| formula | space group | system | functional | remark | result |
|---|---|---|---|---|---|
| isolated Ir atom on substrate-free 1H-WSe₂ single layer with a same-side Se vacancy pair on nearest-neighbour sites of the upper face | - | landing site when arriving from above, periodic 79-atom sheet | HSE06+rVV10 on r2SCAN+rVV10 geometries | - | HOMO level, with the atom-side vacuum level as zero -5.20 eV; LUMO energy relative to the vacuum level on the atom's side -4.07 eV |
| Si(100)-(2×1) surface with two H per dimer (one on each atom) versus an amorphous SiO₂ surface with 4.1 OH sites per nm² | - | initial uptake of AsH3 with no inhibitor, p_precursor = 10 Pa | transition-state theory on r2SCAN+rVV10 (no better than guessing on published processes) | this method missed its lab check on sticking probabilities; first steps on ideal surfaces, not a film's selectivity; one patch of a glass that a learned potential made; the limits are for a further step that takes 1 s or no time; the slab has a lower form; this approach missed its lab check on selectivity | lower-limit uptake-rate ratio of hydrogen-passivated silicon to SiO₂ at 400 °C (log10 scale) 1.4; lower-limit uptake-rate ratio of hydrogen-passivated silicon to SiO₂ at 500 °C (log10 scale) 1.1; lower-limit uptake-rate ratio of hydrogen-passivated silicon to SiO₂ at 600 °C (log10 scale) 0.2; upper bound on log₁₀[r_uptake(H-terminated Si)/r_uptake(SiO₂)] at T = 400 °C 5.3; upper bound on log₁₀[r_uptake(H-terminated Si)/r_uptake(SiO₂)] at T = 500 °C 4.5; upper bound on log₁₀[r_uptake(H-terminated Si)/r_uptake(SiO₂)] at T = 600 °C 3.3 |
| gas-phase reaction e + MoH₅ → MoH₄ + H⁺ + 2e | - | - | ωB97M-V//ωB97X-D3(BJ) | not checked against measurements | reaction threshold energy from thermochemistry at 0 K 15.53 eV |
| hydroxylated m-ZrO₂(-111) with 4.5 bridging OH/nm² | - | reaction O-H* + Hf(MeCp)2Me2 → O-Hf(MeCp)2Me* + CH4 (Hf(MeCp)2Me2 = dimethylbis(methylcyclopentadienyl)hafnium), 1.33 nm² periodic slab, gas held at 10 Pa | transition-state theory on r2SCAN+rVV10 | this method missed its lab check on sticking probabilities; a lower path may exist | Arrhenius activation energy of the reaction from the adsorbed state at 250 °C 0.40 eV; log10 of the prefactor of the reaction from the adsorbed state in s⁻¹ at 250 °C 11.6; log10 k_fwd (k_fwd in s⁻¹, adsorbed reactant) at 250 °C 7.7; log10(k_rev/s⁻¹) at 250 °C -8.7; log10 of the reactive sticking coefficient at 250 °C -0.5 |
| gaseous BCl3 | - | name: boron trichloride | PBE0-D3(BJ)//ωB97X-D3(BJ) | not checked against measurements | adiabatic electron affinity (AEA) 0.59 eV; anion vertical detachment energy 1.83 eV |
| dipolar dissociation (DD) channel e⁻ + CH₂=CHCN → H⁻ + [CH₂CCN]⁺ + e⁻ (gas phase) | - | parent molecule: acrylonitrile | r2SCAN-D4//ωB97X-D3(BJ) | not checked against measurements | reaction threshold energy from thermochemistry at 0 K 12.83 eV |
| wurtzite ZnO doped with 75% Mg on the cation sites | - | zero pressure, one Mg₃₆Zn₁₂O₄₈ SQS | DFT (PBEsol) | not checked against measurements | k_t² 22.3 % |
| bulk solid NiCl₂ | R-3m | etch reaction NiCl2(s) + 2 CF3COOH(g) → Ni(CF3COO)2(g) + 2 HCl(g) | r2SCAN+rVV10 | another spin state is close in energy | energy of the overall reaction per atom removed 2.96 eV |
| beta-SiC | - | Ni(Si) center, net spin moment: 2 μB for charge 0, 3 μB for charge -1 | hybrid DFT (HSE06) | from an extrapolated curve; such barriers missed their lab check, and real ones can be far lower | Eb,p (classical, CC diagram, q = -1 before capture) 0.47 eV |
| α-cristobalite SiO₂(101) surface with a coverage of 4.9 F/nm² | - | etch step (*O)2SiF2 + ClF3(g) → (*O)SiF3 + *OClF2 (ClF3 breaking the Si-O back bond; once the site has reacted with 1 HF), in-plane cell area of 1.63 nm² | transition-state theory on HSE06-D3(BJ)//r2SCAN+rVV10 | r2SCAN+rVV10 missed its lab check on barriers; a lower path may exist | log10 of the reaction rate per free site in s⁻¹ from the gas phase at 1 Torr and 25 °C -12.9; log10 of the reaction rate per free site in s⁻¹ from the gas phase at 1 Torr and 250 °C -7.3; log10 of the reaction rate per free site in s⁻¹ from the gas phase at 1 Torr and 600 °C -4.0; log10 of the rate constant in s⁻¹ for reaction from the adsorbed state at 25 °C -5.6; log10 of the rate constant in s⁻¹ for reaction from the adsorbed state at 250 °C 1.5; log10 of the rate constant in s⁻¹ for reaction from the adsorbed state at 600 °C 5.3 |
| S solute at the Σ13 (510)/[001] symmetrical tilt grain boundary of fcc Cu | - | optimal segregation site, A = 0.98 nm² per solute atom | DFT (r2SCAN) | - | shortest S–Cu interatomic distance involving the solute 2.26 Å; Bader charge of the S solute -0.78 e; Voronoi volume of the S solute 12.5 Å3 |
| hydroxylated rutile SnO2(110), with 4.7 terminal OH and 4.7 bridging OH per nm², after adsorbing 6.2 HCl per nm² | - | removal of one surface atom as SnCl4(g), 1.29 nm² cell | RPBE//r2SCAN+rVV10 | not checked against measurements; an upper bound; sensitive to the slab's thickness | lowest removal energy found among the sites, with any ligands supplied by the surface 1.70 eV |
| the reaction Ta(NH3)I* → TaI* + NH3* on N-terminated ε-TaN(10-11) | - | - | optB88-vdW//rev-vdW-DF2 | the same calculation in rev-vdW-DF2 missed its lab check | activation energy from the adsorbed reactant 0.65 eV |
| beta-Si₃N₄ | - | C(Si) center, charge -2, C1 symmetry, atom: the defect's C, with 3 N and 1 Si as neighbours | DFT (r2SCAN) | the defect has a further local mode, which wasn't calculated | ωE (stiffest axis, all other atoms clamped) 842 cm⁻¹; single-atom vibrational frequency along the axis of intermediate stiffness with all other atoms frozen 725 cm⁻¹; Einstein wavenumber along the softest principal axis (all other atoms fixed) 684 cm⁻¹ |
| AlN(0001) with 0.75 ML OH and 0.25 ML H₂O together capping every top Al atom | - | surface N atom (bonded to 4 Al; 2.4 Å below the surface's top heavy atom; one of 12 alike) | PBEsol ΔSCF on r2SCAN+rVV10 geometries | its lab check passed, but had no case like this; the slab has an unscreened polarization field; the surface is metastable, as it has a lower form | N 1s XPS binding energy on the vacuum scale with single-line experimental calibration 401.75 eV |
| a free-standing (011) film of 3 cation layers cut from non-polar orthorhombic (Pbcn) Hf0.5Zr0.5O2 | - | indexed on a 4.9 × 5.7 × 5.2 Å cell, Hf and Zr in alternate planes, bare | r2SCAN on r2SCAN+rVV10 geometries | not checked against measurements; it may have no barrier to the lower form; only metastable | specific surface energy (mean of both faces) 1.9 J m⁻²; energy with respect to the bulk monoclinic (P21/c) phase 1590.0 meV per cation; absolute electrostatic potential energy difference between the vacuum regions on either side of the slab 0.44 eV |
| the gas-phase dissociation GaF2Cl → GaFCl + F | - | - | B2GP-PLYP-D3(BJ)//ωB97X-D3(BJ) | not checked against measurements | ΔE_diss(0 K) 5.16 eV |
| gaseous CH2FCN | - | name: fluoroacetonitrile | PBE0-D3(BJ)//ωB97X-D3(BJ) | not checked against measurements | adiabatic electron affinity EA_ad (pronounced bond stretching in the anion) 0.15 eV; anion vertical detachment energy (anion greatly stretched) 2.98 eV |
| amorphous In-Ga-Zn oxide (In:Ga:Zn = 2:1:2) | - | O atom (neighbours Zn at 2.01 Å (which has 4 O), In at 2.13 Å (4 O), In at 2.17 Å (5 O), Zn at 2.24 Å (5 O); 3.65 Å from the defect) at an O vacancy (charge +1; the missing O was bonded to 3 In; nearest metals In at 2.1 Å, In at 2.2 Å, In at 2.6 Å, In at 3.3 Å and Zn at 3.5 Å) | HSE06 on r2SCAN geometries | a learned potential made the glass; this form is never the stable one in HSE06 | Ns↑ − Ns↓ in the atom's PAW sphere 0.004 electrons; α minus β p-electron population in the atom's PAW sphere 0.052 electrons |
| baddeleyite-type HfO₂ | - | Cᵢ center, charge +1, spin 1/2, about C1 symmetry, nucleus: Hf with 7 O at 2.04 to 2.32 Å, 3.35 Å from the atom with the most spin | r2SCAN on HSE06 geometries | the isotropic part lacks core polarization | A_iso(¹⁷⁷Hf) 15.5 MHz; b(¹⁷⁷Hf) in A∥ = a + 2b 1.11 MHz |
| gas-phase reaction Rh(C2H4)2Cp → Rh(C2H4)Cp + C2H4 | - | - | CCSD(T)//PBE0-D3(BJ) | not checked against measurements | reaction enthalpy ΔrH at T = 298 K 173.2 kJ mol⁻¹ |
| surface reaction SiCl₃_ads → SiCl₂_ads + Cl_ads on single-crystal Ni(111) | - | - | optB88-vdW//rev-vdW-DF2 | not checked against measurements | ΔE of reaction with adsorbates at infinite separation -0.60 eV |
| InAs (space group F-43m) doped with 5.6×10²⁰ cm⁻³ Ge occupying 3.12% of the As sublattice | - | ordered doping with neutral centers, lattice parameters constrained to undoped r2SCAN+rVV10 values, excluding spin-orbit coupling | LAK on r2SCAN geometries | the same calculation in HSE06 missed its lab check | Burstein–Moss shift ΔEBM (undoped host, rigid bands, same hole concentration) 0.353 eV; rigid-band optical mass of the undoped host at the same hole density 0.490 m0; ħω_p (unscreened, undoped host in the RBA, equal hole density) 1.25 eV |
| Al(MeCp)Cl adsorbed on Al/Sc-terminated Al3Sc(111) | - | - | rev-vdW-DF2 | - | q_Bader(ads) -0.66 e; adsorbate-induced work function change, one adsorbate per 1.16 nm² -0.27 eV; upper end of the adsorbate's harmonic vibrational spectrum 3122 cm⁻¹ |
| reaction N2* → 2 N* on Co/Si-terminated CoSi(100) precovered with 15.4 Si per nm² | - | A = 1.17 nm² | r2SCAN+rVV10//rev-vdW-DF2 | the same calculation in rev-vdW-DF2 missed its lab check on clean surfaces' barriers; the surface itself rearranges; the slab's lower magnetic state isn't used | activation energy from the adsorbed reactant 0.75 eV; Ea of the reverse step, with the products adsorbed apart as the reference 3.86 eV; Ea,app (from the gas-phase reactant) 0.61 eV |
| gas-phase ion-pair formation e⁻ + BMe(OH) → B(OH)⁺ + CH3⁻ + e⁻ | - | - | CCSD(T)//ωB97X-D3(BJ) | not checked against measurements | reaction threshold energy from thermochemistry at 0 K 11.96 eV |
| wurtzite ZnO | - | Cu(Zn)–N(O) complex, charge +2, spin 1, about Cs symmetry, nucleus: Zn with 4 O at 1.92 to 2.11 Å, 2.72 Å from the atom with the most spin, mean of 2 alike | PBEsol on HSE06 geometries | - | ⁶⁷Zn electric quadrupole coupling e²qQ/h 32.4 MHz; net unpaired spin inside the atomic Voronoi polyhedron 0.016 electrons |
| clean Si(001) 2×1 | - | reaction AsH3(g) → AsH2* + H* (dissociative adsorption) at neighbouring atoms of two dimers in one row (bare Ge and bare Ge), surface supercell of 2.36 nm² | HSE06-D3(BJ)//r2SCAN+rVV10 | not checked against measurements; a state with two lone dangling bonds may have a lower, spin-polarized form | overall reaction energy, from the separated reactants to the product -1.78 eV |
| the reactant complex of the gas-phase oxygen transfer RhCl(CO)2 + N2O → RhOCl(CO)2 + N2 | - | singlet | ωB97X-D3(BJ) | - | N–O distance (bond broken in the reaction) 1.17 Å; Mayer bond order of the reaction's scissile N–O bond 1.88; rhodium–oxygen distance for the bond that the reaction forms 4.35 Å; Rh–O Mayer BO (bond made in the reaction) 0.00 |
| S-covered Mo(100) at a coverage of 1.3 S atoms/nm², starting from the clean surface | - | cell area 0.79 nm² | RPBE//r2SCAN+rVV10 | a rebuilt layer, which a real surface needn't reach; r2SCAN+rVV10 missed its lab check on level shifts; r2SCAN+rVV10's magnetism here may be an artefact | electronic work function 3.83 eV; change in work function from the unmodified surface -0.08 eV |
| tin-doped ZrO₂ in the polar Pca2_1 phase, Sn on 25% of cation sites | - | zero pressure, one Zr₂₄Sn₈O₆₄ SQS | DFT-LDA | not checked against measurements | tr(ε∞)/3 5.39 |
| dissociative electron attachment to gas-phase SiClI₃ yielding SiI₃⁻ + Cl | - | - | r2SCAN-D4//ωB97X-D3(BJ) | not checked against measurements | reaction threshold energy from thermochemistry at 0 K 1.10 eV |